Simulation summary

According to DFT-r2SCAN, Sb substituting for In in YInO3 [P63cm] (1 in 6) (remark: doubtful) has a substitution energy of 2.22 eV.

According to DFT-HSE06, Cs substituting for Ba in BaSn2Ge2 [I4/mmm] (1 in 5) has a substitution energy of 1.34 eV.

According to DFT-r2SCAN, phosphorus at the germanium position (P_Ge) (site 1 of 6) in ordered Sn0.2Ge0.6Si0.2 [Cm] (1/18 substitution) (remark: doubtful) has a substitution energy of 0.50 eV.

At the PET-MAD-S 1.6 (machine-learned potential) level, Hf substituting for Nb in NbW6Mo [Cmmm] (1 in 4) shows a substitution energy of 0.01 eV.

According to DFT-PBEsol, tungsten at the platinum position (W_Pt) (site 1 of 2) in D0c Pt3Al (1/24 substitution) has a substitution energy of 1.21 eV.

According to DFT-r2SCAN, chlorine at the selenium position (Cl_Se) in PbSe2 [I4/mcm] (1/16 substitution) has a substitution energy of -0.36 eV.

According to DFT-HSE06, antimony at the tin position (Sb_Sn) in zinc-blende Si0.5Sn0.5 (1/16 substitution) (remark: doubtful: it includes the strain energy of another functional's geometry) has a substitution energy of 1.09 eV.

At the r²SCAN+rVV10 level, Zn incorporated on the B sublattice in hexagonal BN (1 in 24) shows a substitution energy of 6.75 eV.

At the r²SCAN+rVV10 level, chromium at the manganese position (Cr_Mn) in MnGa2Se4 [I-4] (1/5 substitution) shows a substitution energy of 1.15 eV.

According to PET-MAD-S 1.6 (machine-learned potential), cadmium at the indium position (Cd_In) in Pd8In2Bi [Cmmm] (1/6 substitution) has a substitution energy of 0.69 eV.

At the r²SCAN+SOC level, calcium at the strontium position (Ca_Sr) (next to 1 Au and 2 Pd) in Sr8Pd5Au [I-4] (1/16 substitution) (remark: doubtful: it includes the strain energy of another functional's geometry) shows a substitution energy of -0.04 eV.

According to DFT-PBEsol, Ni substituting for Zn in Ti2ZnN [P63/mmc] (1 in 8) has a substitution energy of 0.59 eV.

At the DFT-HSE06 level, Zn substituting for Al (site 1 of 2) in Sc9Al3O2 [P-3m1] (1 in 6) (remark: doubtful: it includes the strain energy of another functional's geometry) shows a substitution energy of 0.38 eV.

At the WC level, germanium at the tin position (Ge_Sn) in Pb5SnS5Se [P3m1] (1/4 substitution) (remark: doubtful: it includes the strain energy of another functional's geometry) shows a substitution energy of 0.79 eV.

According to N12, Re substituting for Cu in CuBS2 [I-42d] (1 in 8) (remark: doubtful: it includes the strain energy of another functional's geometry) has a substitution energy of 4.34 eV.

According to PET-MAD-S 1.6 (machine-learned potential), germanium at the gallium position (Ge_Ga) in YCu3Ga2 [P6_3/mmc] (1/12 substitution) has a substitution energy of -0.10 eV.